DFT results

In8Te3Se3S2 [#156], silicon replacing indium (SiIn) (site 4 of 8), x_Si = 12.5%
functional: r2SCAN
remark: doubtful
net spin moment of the cell: 0.203 μB
largest spin moment on one atom: 0.051 μB

Li2TaNbO6 [#146]
functional: PBE
calculated band gap: 4.10 eV

MnZnS2 [P3m1], (11-20) surface, 5.8 Å film
functional: r2SCAN
remark: not the ground state
largest spin moment on one atom: 4.417 μB

HfSnS4(110) surface [#74], 5.1 Å slab
functional: PBE
remark: doubtful: it includes the strain energy of another functional's geometry
surface energy: 0.36 J/m²

FeCoNi(100) surface [#12], 11.9 Å slab
functional: MEAM (force field)
surface energy: 1.78 J/m²

willemite-II trisilicon tetranitride, neutral missing nitrogen atom (VN), 28-atom supercell
functional: LDA
net spin moment of the cell: 0.999 μB
largest spin moment on one atom: 0.089 μB

Pt3Al(101) surface [#140], 4.5 Å slab
functional: PBE
density of states within about 0.2 eV of the Fermi level: 0.850 states/eV per atom

Hg2Zn3S5(11-20) surface [#160], 5.9 Å slab
functional: PBEsol
calculated smallest direct gap: 1.804 eV